First-principles data

Compound	Case	Theory	Remark	Result
the reaction Ru(CH2CHCH2)* + O* → Ru(CH2CHCH)* + OH* on Ru(0001)	-	rev-vdW-DF2	-	d(C–H) at the transition state for the bond being cleaved 1.42 Å; d_TS(H-O), forming bond 1.22 Å; magnitude of the TS imaginary frequency with the slab atoms held fixed 1414 cm⁻¹; q_Bader(ads) at the TS -0.73 e; zero-point energy contribution to the forward activation barrier -0.18 eV
step in which adsorbed CHCHCHCHCC and adsorbed O react to give adsorbed CHCCHCHCC and adsorbed OH on Mo(110)	-	rev-vdW-DF2	a lower path, on which other bonds change too, may exist	d(C–H) at the transition state for the bond being cleaved 1.46 Å; d_TS(H-O), forming bond 1.28 Å; magnitude of the TS imaginary frequency with the slab atoms held fixed 1461 cm⁻¹; q_Bader(ads) at the TS -3.16 e; zero-point energy contribution to the forward activation barrier -0.11 eV
CHCHCH(ads) → CHCCH(ads) + H(ads) on hexagonal MoSi2(10-11) (Si termination)	-	rev-vdW-DF2	-	d(C–H) at the transition state for the bond being cleaved 1.62 Å; magnitude of the TS imaginary frequency with the slab atoms held fixed 927 cm⁻¹; q_Bader(ads) at the TS -2.76 e; zero-point energy contribution to the forward activation barrier -0.22 eV
CH2OH* → CHOH* + H* on Pt(111)	-	rev-vdW-DF2	-	d(C–H) at the transition state for the bond being cleaved 1.44 Å; magnitude of the TS imaginary frequency with the slab atoms held fixed 767 cm⁻¹; q_Bader(ads) at the TS 0.17 e; zero-point energy contribution to the forward activation barrier -0.16 eV
conversion of the ring species cyclo[C(CHCH2)CHCHCHCH]* to cyclo[C(CHCH)CHCHCHCH]* with release of H* onto Rh(211)	-	rev-vdW-DF2	-	d(C–H) at the transition state for the bond being cleaved 1.64 Å; magnitude of the TS imaginary frequency with the slab atoms held fixed 796 cm⁻¹; q_Bader(ads) at the TS -0.35 e; zero-point energy contribution to the forward activation barrier -0.17 eV
loss of hydrogen to the surface, cyclo[CH2CH2CH2CH2CHCH]* → cyclo[CH2CH2CH2CHCHCH]* + H*, on Si-terminated C54-TiSi2(111)	-	rev-vdW-DF2	-	d(C–H) at the transition state for the bond being cleaved 1.54 Å; magnitude of the TS imaginary frequency with the slab atoms held fixed 1036 cm⁻¹; q_Bader(ads) at the TS -0.57 e; zero-point energy contribution to the forward activation barrier -0.19 eV
reaction Co(tmeda)* → Co(CH3N(CH3)CH2CHN(CH3)CH3)* + H* on Co(0001)	tmeda: tetramethylethylenediamine	rev-vdW-DF2	the barrier may be too low, as DFT didn't follow the whole path	d(C–H) at the transition state for the bond being cleaved 1.64 Å; magnitude of the TS imaginary frequency with the slab atoms held fixed 948 cm⁻¹; q_Bader(ads) at the TS 0.29 e; zero-point energy contribution to the forward activation barrier -0.19 eV
formation of surface-bound cyclopentadiene (C5H6) and H from adsorbed cyclo[CH2CH2CHCHCH] on the Si termination of NiSi2(111)	-	rev-vdW-DF2	the barrier may be too low, as DFT didn't follow the whole path	d(C–H) at the transition state for the bond being cleaved 1.95 Å; magnitude of the TS imaginary frequency with the slab atoms held fixed 177 cm⁻¹; q_Bader(ads) at the TS -0.84 e; zero-point energy contribution to the forward activation barrier -0.18 eV
the reaction Cu(acac)2* → Cu(CH3C(O)CHC(CH2)O)(acac)* + H* on Cu(111)	acac: acetylacetonate	rev-vdW-DF2	-	d(C–H) at the transition state for the bond being cleaved 1.68 Å; magnitude of the TS imaginary frequency with the slab atoms held fixed 1031 cm⁻¹; q_Bader(ads) at the TS -0.99 e; zero-point energy contribution to the forward activation barrier -0.18 eV
the reaction CH2OH* → CHOH* + H* on Al-terminated RuAl(100)	-	rev-vdW-DF2	-	d(C–H) at the transition state for the bond being cleaved 1.78 Å; magnitude of the TS imaginary frequency with the slab atoms held fixed 618 cm⁻¹; q_Bader(ads) at the TS -1.33 e; zero-point energy contribution to the forward activation barrier -0.22 eV
surface reaction Ta(CH3CH(CH2)CH3)(CH3)3Cl(ads) → Ta(CH3C(CH2)CH3)(CH3)3Cl(ads) + H(ads) on Al-terminated Al3Ta(110)	-	rev-vdW-DF2	further bonds break past the saddle	d(C–H) at the transition state for the bond being cleaved 1.56 Å; magnitude of the TS imaginary frequency with the slab atoms held fixed 687 cm⁻¹; q_Bader(ads) at the TS -1.52 e; zero-point energy contribution to the forward activation barrier -0.14 eV
conversion of the ring species cyclo[CCCH2CH2CCHCH2CH]* to cyclo[CCCH2CHCCHCH2CH]* with release of H* onto Ir(111)	-	rev-vdW-DF2	-	d(C–H) at the transition state for the bond being cleaved 1.55 Å; magnitude of the TS imaginary frequency with the slab atoms held fixed 779 cm⁻¹; q_Bader(ads) at the TS -0.49 e; zero-point energy contribution to the forward activation barrier -0.15 eV
H atom transfer from adsorbed CH3CH2CH3 to the Si-terminated Mo3Si(110) surface, leaving CH3CH2CH2*	-	rev-vdW-DF2	the barrier may be too low, as DFT didn't follow the whole path	d(C–H) at the transition state for the bond being cleaved 1.76 Å; magnitude of the TS imaginary frequency with the slab atoms held fixed 218 cm⁻¹; q_Bader(ads) at the TS -0.63 e; zero-point energy contribution to the forward activation barrier -0.11 eV
scission of Ni(CH2CHCH2)* into Ni(CH2CHCH)* and H* on the (100) face of the δ phase of Ni2Si terminated by Ni (axes b < a < c)	-	rev-vdW-DF2	-	d(C–H) at the transition state for the bond being cleaved 1.80 Å; magnitude of the TS imaginary frequency with the slab atoms held fixed 767 cm⁻¹; q_Bader(ads) at the TS -0.46 e; zero-point energy contribution to the forward activation barrier -0.15 eV
the reaction cyclo[CCHCHCHCH]* → cyclo[CCCHCHCH]* + H* on Al-terminated Al3Ti(110)	-	rev-vdW-DF2	-	d(C–H) at the transition state for the bond being cleaved 1.39 Å; magnitude of the TS imaginary frequency with the slab atoms held fixed 625 cm⁻¹; q_Bader(ads) at the TS -2.08 e; zero-point energy contribution to the forward activation barrier -0.18 eV
cyclo[CH2CH2CH2CHCH]* → cyclo[CH2CH2CHCHCH]* + H* on Al/Ni-terminated NiAl(110)	-	rev-vdW-DF2	-	d(C–H) at the transition state for the bond being cleaved 1.68 Å; magnitude of the TS imaginary frequency with the slab atoms held fixed 665 cm⁻¹; q_Bader(ads) at the TS -0.42 e; zero-point energy contribution to the forward activation barrier -0.20 eV
bond-breaking step that turns adsorbed CH3NH2 into adsorbed CH2NH2 plus hydrogen adatom on Ni/Si-terminated NiSi(111)	-	rev-vdW-DF2	a much lower path may exist	d(C–H) at the transition state for the bond being cleaved 2.60 Å; magnitude of the TS imaginary frequency with the slab atoms held fixed 60 cm⁻¹; q_Bader(ads) at the TS -0.15 e; zero-point energy contribution to the forward activation barrier -0.20 eV
CH3CH2CH* → CH3CH2C* + H* on Ni(111)	-	rev-vdW-DF2	the saddle is mainly another motion than the bond's breaking	d(C–H) at the transition state for the bond being cleaved 1.27 Å; magnitude of the TS imaginary frequency with the slab atoms held fixed 100 cm⁻¹; q_Bader(ads) at the TS -0.31 e; zero-point energy contribution to the forward activation barrier -0.09 eV
the reaction CH3CH* + O* → CH3C* + OH* on W(110)	-	rev-vdW-DF2	-	d(C–H) at the transition state for the bond being cleaved 1.57 Å; d_TS(H-O), forming bond 1.21 Å; magnitude of the TS imaginary frequency with the slab atoms held fixed 1397 cm⁻¹; q_Bader(ads) at the TS -1.71 e; zero-point energy contribution to the forward activation barrier -0.11 eV
C5H6(a) → C5H5(a) + H(a) on CoAl(110) (Al/Co-terminated)	-	rev-vdW-DF2	-	d(C–H) at the transition state for the bond being cleaved 1.46 Å; magnitude of the TS imaginary frequency with the slab atoms held fixed 829 cm⁻¹; q_Bader(ads) at the TS -0.70 e; zero-point energy contribution to the forward activation barrier -0.15 eV